Computed values

compound & system & theory & remark & result \\
\hline
Sb-doped rutile TiO$_{2}$ (4 Sb on Ti sites and 1 Ti vacancy per 16 formula units) & space group C2/m, lowest-energy configuration sampled, fully relaxed at zero pressure & DFT (PBEsol) & not checked against measurements; the rutile cell can't hold a distortion that may lower it & frequency of the lowest optical mode at Γ in the 47-atom cell without LO-TO splitting 30 cm-1; maximum optical phonon frequency at Γ (47-atom cell, LO–TO splitting neglected) 864 cm-1 \\
anatase TiO$_{2}$/SnO$_{2}$ (100) superlattice & 2 and 1 cation planes in turn, stress-free, space group Imma & DFT (PBEsol) & not checked against measurements & frequency of the lowest optical mode at Γ in the 36-atom cell without LO-TO splitting 79 cm-1; maximum optical phonon frequency at Γ (36-atom cell, LO–TO splitting neglected) 827 cm-1 \\
RP Sr$_{4}$Zr$_{3}$O$_{10}$ & biaxially strained (001) film, ε = 0%, space group P21/c & DFT (PBEsol) & not checked against measurements; the Ruddlesden-Popper cell can't hold tilts that may lower it & frequency of the lowest optical mode at Γ in the 34-atom cell without LO-TO splitting 67 cm-1; maximum optical phonon frequency at Γ (34-atom cell, LO–TO splitting neglected) 771 cm-1 \\
anatase TiO2 with 1 Be for Ti and 2 Sb for Ti in 16 formula units & lowest arrangement found, stress-free, space group P1 & DFT (PBEsol) & not checked against measurements & frequency of the lowest optical mode at Γ in the 48-atom cell without LO-TO splitting 62 cm-1; maximum optical phonon frequency at Γ (48-atom cell, LO–TO splitting neglected) 956 cm-1 \\
NaTaO$_{3}$ (perovskite) & (110) film at +2% biaxial strain, space group Pna21 & DFT (PBEsol) & not checked against measurements & frequency of the lowest optical mode at Γ in the 20-atom cell without LO-TO splitting 62 cm-1; maximum optical phonon frequency at Γ (20-atom cell, LO–TO splitting neglected) 922 cm-1 \\
perovskite KTaO$_{3}$:Nb (1 Nb_Ta per 8 f.u.) & sp. gr. R3m, zero applied stress & DFT (PBEsol) & not checked against measurements & frequency of the lowest optical mode at Γ in the 40-atom cell without LO-TO splitting 57 cm-1; maximum optical phonon frequency at Γ (40-atom cell, LO–TO splitting neglected) 916 cm-1 \\
perovskite superlattice with SrTiO$_{3}$ and SrHfO$_{3}$ layered parallel to the (110) plane & P21 phase, 3/1 stacking of cation planes, no applied stress & DFT (PBEsol) & not checked against measurements & frequency of the lowest optical mode at Γ in the 80-atom cell without LO-TO splitting 36 cm-1; maximum optical phonon frequency at Γ (80-atom cell, LO–TO splitting neglected) 858 cm-1 \\
rutile TiO2 with 1 Zn for Ti and 1 interstitial Zn in 8 formula units & lowest arrangement found, stress-free, space group P1 & DFT (PBEsol) & not checked against measurements; functionals give different forms of the rutile cell & frequency of the lowest optical mode at Γ in the 25-atom cell without LO-TO splitting 48 cm-1; maximum optical phonon frequency at Γ (25-atom cell, LO–TO splitting neglected) 822 cm-1 \\
perovskite cell of 8 SrZrO$_{3}$ units with co-substitution of 1 Sr by Na and 1 O by F & lowest-energy configuration found, zero stress, space group Pm & DFT (PBEsol) & not checked against measurements; its force constants are noisier than usual & frequency of the lowest optical mode at Γ in the 40-atom cell without LO-TO splitting 69 cm-1; maximum optical phonon frequency at Γ (40-atom cell, LO–TO splitting neglected) 784 cm-1 \\
RP Ba$_{4}$Hf$_{3}$O$_{10}$ & (001) film, ε$_{∥}$ = +2% (biaxial), Cmce & DFT (PBEsol) & not checked against measurements; functionals give different space groups & frequency of the lowest optical mode at Γ in the 34-atom cell without LO-TO splitting 37 cm-1; maximum optical phonon frequency at Γ (34-atom cell, LO–TO splitting neglected) 773 cm-1 \\